First-principles data

We ran r2SCAN+rVV10//rev-vdW-DF2 on the reaction CF3* → CF2* + F* on Pt(111) (remark: the same calculation in rev-vdW-DF2 missed its lab check) and found that its activation energy from the adsorbed reactant is 0.80 eV.

When interstitial H near the interface of SiO2 on relaxed Si0.25Ge0.75(001) (0.6 Å into the Si0.25Ge0.75 from interface 2, bonded to 2 Si at charge +1, bonded to 1 Si at charge -1, Fermi level at the VBM of Si0.25Ge0.75, against H2 molecules) is calculated with r2SCAN (remark: one site in one model; its rebonding leaves an atom further out short of a bond; not checked against measurements), the formation energy of the defect with charge q = 0 is 1.38 eV and the formation energy of the defect with charge q = -1 is 1.16 eV.

When the SiF₄* → SiF₃* + F* elementary reaction on Si-terminated ZrSi₂ ((021) facet, axes c < a < b) is calculated with rev-vdW-DF2 (remark: DFT didn't follow the whole path), the fluorine-silicon distance in the activated complex (bond being broken) is 1.73 Å, the TS imaginary mode frequency with a frozen slab (absolute value) is 54 1/cm, the net Bader charge of the adsorbate at the transition state is -0.45 e and the ZPE correction to the forward barrier is -0.04 eV.

When an ordered monolayer of the thiol C4H10S (R-SH → RS* + H*, R = butyl, H* on a surface anion) on bare tetragonal SrTiO3(001), TiO2-ended is calculated with r2SCAN+rVV10 on rev-vdW-DF2 geometries (remark: this kind of calculation missed its lab check; at one density or more, protons moved, so the layer isn't quite the equation's product), the more stable of the coverages 3.3 and 4.95 by energy per molecule is 3.30 molecules/nm².

We ran r2SCAN+rVV10 on CaTiO₃ (perovskite, 8 f.u. cell, 4 Pb in place of Ca) (single quasirandom supercell with P42mc symmetry at zero stress) (remark: not checked against measurements; functionals give different forms of the perovskite cell; one mode may be slightly unstable) and found that its maximum O displacement from the ideal position is 0.36 Å.

When Si_Ga-Mg_Ga in beta-Ga₂O₃ (space group C2/m, monoclinic) (charge 0, at a 6-fold site of Ga and a 4-fold site of Ga, C1 symmetry, local vibrational mode: the 3rd highest of 4, mainly a stretch of O-Si) is calculated with HSE06 at r2SCAN's lattice (remark: its lab check passed, but had no case like this), the mode frequency (harmonic) is 868 1/cm.

We ran harmonic transition-state theory on r2SCAN+rVV10//rev-vdW-DF2 on MoF₅* → MoF₄* + F* on Mo(110) already carrying 14.3 × 10¹⁴ Al adatoms/cm² (slab area 1.12 × 10⁻¹⁴ cm² per cell) (remark: the same calculation in rev-vdW-DF2 missed its lab check on clean surfaces' barriers; may be too fast, as any rise to the separated fragments isn't counted) and found that its base-10 logarithm of the reactive sticking coefficient at 300 °C is 0.0.

When Cd on Ge's site in diamond-cubic Ge (space group Fd-3m) (at the measured lattice, charge 0, spin 1, about C3v symmetry, nucleus: Ge with 4 Ge at 2.44 to 2.45 Å, 3.93 Å from the atom with the most spin, mean of 3 alike) is calculated with DD-PBE0 on HSE06 geometries (remark: probably depends on the cell's size; sensitive to the k-mesh), the site spin magnetisation (Voronoi-cell integration) is 0.021 electrons.

We ran r2SCAN+rVV10 on one H2 molecule in amorphous Na2Si2O5 (at one cell's lowest site, centred 2.38 Å from the nearest atom of the undisturbed glass, closest contact H to O 2.15 Å, at rest) (remark: a learned potential made the glass) and found that its harmonic vibrational frequency of the guest's highest mode with the glass atoms frozen is 4120 1/cm, its 2nd highest harmonic eigenfrequency of the guest with the glass immobilised is 780 1/cm, its harmonic vibrational frequency of the guest's 3rd highest mode with the glass atoms frozen is 750 1/cm, its harmonic vibrational frequency of the guest's 4th highest mode with the glass atoms frozen is 370 1/cm, its harmonic vibrational frequency of the guest's 5th highest mode with the glass atoms frozen is 300 1/cm and its harmonic vibrational frequency of the guest's 6th highest mode with the glass atoms frozen is 250 1/cm.

When a single Br atom on a pristine freestanding 1H-MoS₂ monolayer (as landed) is calculated with rev-vdW-DF2 on r2SCAN+rVV10 geometries, the total spin moment M_s is 1 μ_B.

When AlMo₃ (space group Pm3̄n, cubic) (structure type Cr₃Si, tensile axis ∥ [111], other σ_ij = 0) is calculated with r2SCAN, the lateral strain in the [11̄0] direction at 15% elongation is -3.6 %, the lateral strain in the [11̄0] direction at 17.5% elongation is -4.1 %, the lateral strain in the [11̄0] direction at 20% elongation is -4.7 %, the lateral strain in the [11̄0] direction at 22.5% elongation is -5.2 % and the lateral strain in the [11̄0] direction at 25% elongation is -5.8 %.

We ran DD-r2SCAN on Te_Si-Bi_Si in Si (global-minimum configuration found for each charge state) and found that its transition level ε(0/+) measured from the VBM is 0.95 eV, its d(E_T − E_V)/dp, +1/0 level is -10 meV/GPa and its pressure coefficient of E_C − ε(+1/0) is -7 meV/GPa.

We ran HSE06 on Zr_La-N_O in A-La₂O₃ (charge +1, spin 1/2, on the O site with 6 La at a mean 2.73 Å, about C1 symmetry, nucleus: La with 6 O at 2.35 to 2.72 Å and 1 N at 2.76 Å, 2.76 Å from the atom with the most spin) (remark: this charge is never the stable one; the isotropic part lacks core polarization) and found that its ¹³⁹La isotropic hyperfine coupling constant is -11.8 MHz and its b(¹³⁹La) (A∥ = a_iso + 2b) is 1.74 MHz.

When the reaction O-TiCl3* + H2O → O-TiCl2(OH)* + HCl (co-reactant's ligand exchange; following O-H* + TiCl4 → O-TiCl3* + HCl; the grafted Ti is bonded to two O and one OH of the surface) on amorphous Ta2O5 with 4.7 OH per nm² (1.27 nm² cell) is calculated with HSE06-D3(BJ)//r2SCAN+rVV10 (remark: r2SCAN+rVV10 missed its lab check on barriers; a higher saddle may lie on the way; one patch of a glass that a learned potential made; the barrier may be largely the molecule's release from another site), the transition-state energy above the adsorbed reactants is 0.97 eV, the relative energy of the TS (separated reactants = 0) is 0.09 eV, the reverse energy barrier starting from an intermediate is 0.49 eV and the overall energy barrier including desorption (largest rise from any state to a subsequent one) is 1.19 eV.

When the point defect Fe_Si in 4H-SiC (space group P6₃mc, hexagonal) (hexagonal Si position in the 4H lattice, charge q = +2, 2 unpaired e⁻, free-carrier scattering omitted, directional avg.) is calculated with HSE06 (partly with r2SCAN force constants) + T-matrix and Boltzmann transport (remark: the same calculation in r2SCAN missed its lab check on dopants that give free carriers; the defect's scattering is probably a little low; leaves out scattering by the defect's spin or reorientation; from a small supercell, whose images affect the defect strongly), the κ_L at 300 K with 1 × 10¹⁷ defects/cm³ is 470 W m⁻¹ K⁻¹, the 300 K lattice thermal conductivity at a defect density of 1E18 cm-3 is 460 W m⁻¹ K⁻¹, the κ_ph (T = 300 K, n_def = 1 × 10¹⁹ cm⁻³) is 392 W m⁻¹ K⁻¹, the lattice thermal conductivity κ_L (300 K, 1e20 defects/cm³) is 227 W m⁻¹ K⁻¹ and the 300 K lattice thermal conductivity at a defect density of 1E21 cm-3 is 96.4 W m⁻¹ K⁻¹.

When a single Au adatom at a close-packed step on vicinal W(110) is calculated with RPBE (remark: the same calculation in r2SCAN+rVV10 missed its lab check on metal adatoms), the E_ads(step foot) relative to the gas-phase atom (negative = exothermic) is -3.354 eV.